DFT results

WC run on La₂Zn₂GeSn in #187 finished: density of states within about 0.2 eV of the Fermi level = 0.766 states/eV per atom
r2SCAN meta-GGA run on CaCd₅ in #191 finished: density of states within about 0.2 eV of the Fermi level = 0.355 states/eV per atom, Drude plasma energy (mean over directions) = 5.676 eV, Drude plasma energy (in the basal plane) = 5.358 eV, Drude plasma energy (along c) = 6.263 eV, resistivity times mean free path, ρλ (mean over directions) = 14.97 10⁻¹⁶ Ω m², resistivity times mean free path, ρλ (in the basal plane) = 15.65 10⁻¹⁶ Ω m²
HSE06 hybrid DFT run on delta-tungsten mononitride in #187 finished: density of states within about 0.2 eV of the Fermi level = 0.425 states/eV per atom, mean Fermi velocity = 8.491 10⁵ m/s
r2SCAN meta-GGA run on MoAlC in #129 finished: density of states within about 0.2 eV of the Fermi level = 0.462 states/eV per atom, Drude plasma energy (mean over directions) = 6.574 eV, Drude plasma energy (in the basal plane) = 7.705 eV, Drude plasma energy (along c) = 3.300 eV, resistivity times mean free path, ρλ (mean over directions) = 8.356 10⁻¹⁶ Ω m², resistivity times mean free path, ρλ (in the basal plane) = 6.226 10⁻¹⁶ Ω m²
mBEEF run on TiCo₂Pt in #123, -0.75% (001) biaxial strain (remark: doubtful) finished: density of states within about 0.2 eV of the Fermi level = 0.369 states/eV per atom, mean Fermi velocity = 3.899 10⁵ m/s, spin polarisation near the Fermi level = -85.14 %, largest spin moment on one atom = 1.431 μB, energy relative to the unstrained cell = 1.810 meV/atom, mean in-plane stress, positive in tension = -2.839 GPa
rSCAN run on ScAgZn2 in Fm-3m finished: density of states within about 0.2 eV of the Fermi level = 0.358 states/eV per atom, mean Fermi velocity = 6.198 10⁵ m/s
r2SCAN meta-GGA run on Co₂HfSi₂ in #139, -1% (110) biaxial strain finished: density of states within about 0.2 eV of the Fermi level = 0.435 states/eV per atom, energy relative to the unstrained cell = 3.757 meV/atom, mean in-plane stress, positive in tension = -4.633 GPa
mBEEF run on Sc₂Pd₂PBiO₂ in #99 finished: density of states within about 0.2 eV of the Fermi level = 0.559 states/eV per atom
HSEsol run on TiMoN₂ in #141 finished: density of states within about 0.2 eV of the Fermi level = 0.468 states/eV per atom
r2SCAN meta-GGA run on V₂B₃ in #63, ε_biax = +2% in the (001) plane, all other strains zero finished: density of states within about 0.2 eV of the Fermi level = 0.403 states/eV per atom, energy relative to the unstrained cell = 14.49 meV/atom, mean in-plane stress, positive in tension = 13.38 GPa
HSE06 hybrid DFT run on B2 AuMg in #221, +2.25% (001) biaxial strain finished: density of states within about 0.2 eV of the Fermi level = 0.250 states/eV per atom, mean Fermi velocity = 15.35 10⁵ m/s
PBEsol+SOC run on Cu2MoBr6 in R-3, -2.4% biaxial strain in the (0001) plane finished: density of states within about 0.2 eV of the Fermi level = 0.471 states/eV per atom, largest spin moment on one atom = 1.786 μB, largest orbital moment on one atom, in size = 0.060 μB
DFT-LDA run on ZrCu2In in Fm-3m, at 4 GPa finished: density of states within about 0.2 eV of the Fermi level = 0.309 states/eV per atom, mean Fermi velocity = 7.186 10⁵ m/s
GGA-PBEsol run on LaScNi2Sn2 in P-3m1, at 1 GPa finished: density of states within about 0.2 eV of the Fermi level = 0.484 states/eV per atom
WC run on Ti4O in Pm-3m, on the lattice of Zr4O finished: density of states within about 0.2 eV of the Fermi level = 1.137 states/eV per atom
DFT-LDA run on RhSbO₄ in #65 finished: density of states within about 0.2 eV of the Fermi level = 0.147 states/eV per atom
DFT-LDA run on MgSnZn2Te4 in C2/m finished: density of states within about 0.2 eV of the Fermi level = 0.161 states/eV per atom
MS-B86bl run on Ta2Si3C5 in P3m1, -2.25% uniaxial strain along [0001] finished: density of states within about 0.2 eV of the Fermi level = 0.275 states/eV per atom, energy relative to the unstrained cell = 6.735 meV/atom, uniaxial stress, positive in tension = -8.021 GPa
HSE06 hybrid DFT run on RhPdCuAl in #216, pressurized to 12 GPa finished: density of states within about 0.2 eV of the Fermi level = 0.159 states/eV per atom, mean Fermi velocity = 10.20 10⁵ m/s
DFT-LDA run on YZrAl₄ in #216 finished: density of states within about 0.2 eV of the Fermi level = 0.384 states/eV per atom
DFT-LDA run on ZrGe in Cmcm, -1.5% biaxial strain in the (001) plane finished: density of states within about 0.2 eV of the Fermi level = 0.317 states/eV per atom, mean Fermi velocity = 4.359 10⁵ m/s, energy relative to the unstrained cell = 6.625 meV/atom, mean in-plane stress, positive in tension = -3.880 GPa
GGA-PBEsol run on LaPdCu₂ in #160 finished: density of states within about 0.2 eV of the Fermi level = 0.510 states/eV per atom, mean Fermi velocity = 4.150 10⁵ m/s
GGA-PBEsol run on TaHf₄VC₃ in #156 finished: density of states within about 0.2 eV of the Fermi level = 0.935 states/eV per atom, spin polarisation near the Fermi level = -0.72 %, largest spin moment on one atom = 0.101 μB
rMS-RPBEl run on Mg₆InSn in #123 finished: density of states within about 0.2 eV of the Fermi level = 0.440 states/eV per atom